| formula | system | method | result |
|---|---|---|---|
| gaseous InMe2(NHtBu) | - | PBE0-D3(BJ) | molecular dipole 0.34 D; highest occupied molecular orbital (HOMO) energy -6.07 eV; theoretical HOMO–LUMO gap 5.54 eV; zero-point vibrational energy 547.1 kJ mol⁻¹; standard entropy S° at 298 K 479 J/(mol K); harmonic vibrational frequency of the most intense IR band 1264 cm-1 |
| gaseous W(CO)5(CNMe) | CNMe: methyl isocyanide | PBE0-D3(BJ) | molecular dipole 6.25 D; highest occupied molecular orbital (HOMO) energy -6.42 eV; theoretical HOMO–LUMO gap 5.02 eV; zero-point vibrational energy 234.5 kJ mol⁻¹; standard entropy S° at 298 K 533 J/(mol K); harmonic vibrational frequency of the most intense IR band 2067 cm-1 |
| gaseous SiMe2(tBu) | name: (tert-butyl)dimethylsilicon | ωB97M-V without VV10//ωB97X-D3(BJ) | μ_tot 0.61 D |
| free pair of neutral silicon and rhenium atoms | lowest electronic state found, positive when Re carries the partial positive charge | scalar-relativistic r2SCAN | dipole moment function μ(R) at R = 2 Å 2.08 D |
| gaseous ZnMe2 | name: dimethylzinc | ωB97M-V without VV10//ωB97X-D3(BJ) | μ_tot 0.00 D |
| gaseous CHFI2 | name: fluorodiiodomethane | ωB97M-V without VV10//ωB97X-D3(BJ) | μ_tot 1.04 D |
| gaseous Nb(OOH)F4 | - | ωB97X-D3(BJ) | μ_tot 3.08 D |
| gaseous Ir(SiH3)2Cl(CO)2 | - | ωB97X-D3(BJ) | μ_tot 2.38 D |
| gaseous Al(C2H5)2(CH3O) | - | ωB97X-D3(BJ) | μ_tot 1.10 D |
| gaseous Ta(HCOO)Br4 | - | ωB97X-D3(BJ) | μ_tot 1.59 D |
| an isolated pair of neutral Lu and W atoms | lowest electronic state found, positive if the W end is positive | scalar-relativistic r2SCAN | dipole moment function μ(R) at R = 0.9 Å 0.15 D; dipole moment function μ(R) at R = 1 Å 0.26 D; dipole moment function μ(R) at R = 1.1 Å 0.23 D; dipole moment function μ(R) at R = 1.2 Å 0.04 D; dipole moment function μ(R) at R = 1.3 Å -0.26 D; dipole moment function μ(R) at R = 1.4 Å -0.58 D |
| free pair of neutral lithium and yttrium atoms | lowest electronic state found, positive when Y carries the partial positive charge | scalar-relativistic r2SCAN | dipole moment function μ(R) at R = 0.35 Å 0.31 D; dipole moment function μ(R) at R = 0.4 Å 0.29 D; dipole moment function μ(R) at R = 0.45 Å -0.03 D; dipole moment function μ(R) at R = 0.5 Å 0.18 D; dipole moment function μ(R) at R = 0.6 Å 2.05 D; dipole moment function μ(R) at R = 0.7 Å 2.81 D |
| gaseous CF3CF=CH2 | name: 2,3,3,3-tetrafluoropropene | ωB97M-V without VV10//ωB97X-D3(BJ) | μ_tot 2.21 D; isotropic static electronic polarizability 6.22 Å³ |
| free pair of neutral argon and gallium atoms | lowest electronic state found, positive when Ga carries the partial positive charge | scalar-relativistic r2SCAN | dipole moment function μ(R) at R = 3 Å -0.71 D; dipole moment function μ(R) at R = 3.25 Å -0.44 D |
| gaseous Zr(vinyl)Cl3 | name: trichloro(vinyl)zirconium | ωB97M-V without VV10//ωB97X-D3(BJ) | μ_tot 3.11 D |
| gaseous Ga(NMe2) | name: (dimethylamido)gallium | ωB97M-V without VV10//ωB97X-D3(BJ) | μ_tot 0.54 D |